DFT results

BaCuPuSe4 (space group P21/m) by r2SCAN+rVV10 => magnetization 0.29 T, spin polarization at the Fermi level 75 %
KCeInSe3 (space group P21/m) by r2SCAN+rVV10 => magnetization 0.046 T, spin polarization at the Fermi level 92 %